Simulation summary

LDA run on W2TiMoS8 in P3m1, Bi substituting for Mo, 1 in 4 finished: N(E) within ~0.4 eV of EF = 0.248 states/eV per atom
HSE06 run on B3 ZnO finished: computed largest spacing between adjacent energy levels near the Fermi level = 2.378 eV, computed energy gap between occupied and unoccupied states = 2.378 eV; vs expt.: band gap = 3.27 eV (zinc blende)
LDA run on Bi2Sb2SeTe5 in P2/m (remark: doubtful) finished: extinction coefficient k at 589 nm = 5.585
HSE03 run on Cs2PbSn2Te4(010) in C2/m, 6.6 Å film finished: EA = 2.93 eV
r2SCAN run on Mg2Rh3Ge2(10-11) in R-3m, 7.2 Å film finished: work function φ = 4.32 eV
r2SCAN run on ScHf2Fe9 in R-3m, neutral Fe vacancy (site 1 of 3), 36-atom cell finished: mean outward displacement of first-shell atoms from the defect site = -0.078 Å, maximum host-atom displacement Δr_max = 0.092 Å
r2SCAN run on InSb in Cmcm, Ga_In (site 1 of 2), 8.33% Ga (remark: doubtful: differences from other cells or methods may come from unequal k-meshes, smearings or other settings) finished: lattice constant a = 6.074 Å, cell length b = 6.103 Å, c = 18.43 Å, mean dopant–neighbour distance over the 8 closest atoms = 3.265 Å, volume change per atom = -0.909 %
N12 run on CsRbPb2Bi2(010) in Imm2, 7.0 Å film finished: computed smallest direct gap = 0.763 eV